monoclinic AuLi$_{3}$H$_{4}$O$_{4}$ (Cm, No. 8), two-dimensional (2D) nanosheet, 2 layers thick | DFT (LDA) (remark: doubtful) | electron affinity χ 4.03 eV
GaN, (10-10) film, about 11 Å thick | DFT-PBEsol | electron affinity χ 4.25 eV
rhombohedral gallium(II) sulfide (R$\bar{3}$m, No. 166), two-dimensional (2D) nanosheet, thickness 1 layer | rVV10 | electron affinity χ 4.28 eV
Na4H3F (P4/mmm), (110) surface, 11.8 Å film | DFT-PBEsol | electron affinity χ 0.83 eV